Simulation summary

beta-TeO2 (Pbca) | G0W0 with the Bethe-Salpeter equation (from r2SCAN) | lowest zero-momentum exciton energy E_X (G0W0/BSE) 3.61 eV
CaBe(CO3)2 (C2221) | G0W0 with the Bethe-Salpeter equation (from r2SCAN) | lowest zero-momentum exciton energy E_X (G0W0/BSE) 6.85 eV | calculated exciton binding energy included in the optical gap 2.24 eV
Be15SiB2C6 (P-4m2) | G0W0 with the Wannier-Mott model (from r2SCAN) (remark: with the binding by the Wannier-Mott model) | lowest zero-momentum exciton energy E_X (G0W0/BSE) 1.32 eV
Li5Mg3GeN5 (P1) | G0W0 with the Wannier-Mott model (from r2SCAN) | lowest zero-momentum exciton energy E_X (G0W0/BSE) 3.96 eV